Computed values

PBEsol gives a chlorine atom occupying a selenium lattice site (next to 1 Hf and 2 Ta) in a sheet of HfTaSe₄ (4.17% Cl) a density of states within about 0.4 eV of the Fermi level of 0.297 states/eV per atom.

LDA gives a niobium atom occupying a tantalum lattice site in TaRe (Cmmm, No. 65) (1 in 16) a density of states within about 0.4 eV of the Fermi level of 0.539 states/eV per atom.

PBE+D3(BJ) predicts that P substituting for Se (next to 1 Pd and 2 Pt) in PtPdSe4 (P2/m) (1 in 16) has a density of states within about 0.4 eV of the Fermi level of 0.329 states/eV per atom.

PBE gives γ-molybdenum monocarbide (P6̄m2, No. 187) a density of states within about 0.4 eV of the Fermi level of 0.229 states/eV per atom.